Simulation summary

Calculations on rock-salt GaN co-doped with 12.5 at.% Zn and 4.17 at.% W (cation basis) (zero external stress, random alloy modelled by one Ga40Zn6W2N48 SQS) with r2SCAN+rVV10 yield an effective CN of Ga of 5.8, an average bond length of Ga of 2.104 angstrom, an effective CN of Zn of 5.8, an average bond length of Zn of 2.184 angstrom, an effective CN of W of 5.0 and an average bond length of W of 1.987 angstrom.

With r2SCAN+rVV10, we obtain for zinc blende GaN co-doped with 12.5% Ca and 12.5% Ge on the cation sites (zero external stress, random alloy modelled by one Ga36Ca6Ge6N48 SQS) an effective CN of Ga of 3.9, an average bond length of Ga of 1.952 angstrom, an effective CN of Ge of 3.9, an average bond length of Ge of 1.880 angstrom, an effective CN of Ca of 4.0 and an average bond length of Ca of 2.244 angstrom.

With r2SCAN+rVV10, we obtain for Hf0.5Zr0.5O2:Ga (Pca2₁, 12.5% cation-site substitution, 3.12% of O sites vacant for charge balance) (polar-phase (001) in-plane lattice, ε∥ = -2%, this phase in its lowest-energy epitaxial orientation, single quasirandom Hf14Zr14Ga4O62 supercell) an effective CN of Ga of 5.1, an average bond length of Ga of 1.962 angstrom, an effective CN of Hf of 6.3, an average bond length of Hf of 2.114 angstrom, an effective CN of Zr of 6.4 and an average bond length of Zr of 2.131 angstrom.

With r2SCAN+rVV10, we obtain for Zn-Hf co-doped h-BN-like GaN (8.33% Zn, 8.33% Hf of cation sites), constrained to be planar (lattice-matched in plane to wurtzite (0001), biaxially strained by 0%, one SQS supercell (Ga40Zn4Hf4N48)) an effective CN of Ga of 3.1, an average bond length of Ga of 1.858 angstrom, an effective CN of Zn of 3.0, an average bond length of Zn of 1.912 angstrom, an effective CN of Hf of 4.0 and an average bond length of Hf of 2.023 angstrom.

Calculations on layered hexagonal (held flat) GaN with Lu on 33.3% of the cation sites (clamped to the wurtzite phase's (0001) plane at -2% biaxial strain, one quasi-random Ga32Lu16N48 cell) with r2SCAN+rVV10 yield an effective CN of Ga of 3.1, an average bond length of Ga of 1.855 angstrom, an effective CN of Lu of 4.1, an average bond length of Lu of 2.140 angstrom, an effective CN of N of 2.9 and an average bond length of N of 1.906 angstrom.

Calculations on rock salt GaN with Li on 12.5% of the cation sites and P on 12.5% of the cation sites (stress-free, one quasi-random Ga36Li6P6N48 cell) with r2SCAN+rVV10 yield an effective CN of Ga of 5.3, an average bond length of Ga of 2.067 angstrom, an effective CN of P of 5.2, an average bond length of P of 1.825 angstrom, an effective CN of Li of 5.6 and an average bond length of Li of 2.180 angstrom.

Calculations on layered hexagonal (held flat) GaN with Li on 4.17% of the cation sites and Hf on 8.33% of the cation sites (stress-free, one quasi-random Ga42Hf4Li2N48 cell) with r2SCAN+rVV10 yield an effective CN of Ga of 3.6, an average bond length of Ga of 1.951 angstrom, an effective CN of Hf of 4.5, an average bond length of Hf of 2.082 angstrom, an effective CN of Li of 3.5 and an average bond length of Li of 2.026 angstrom.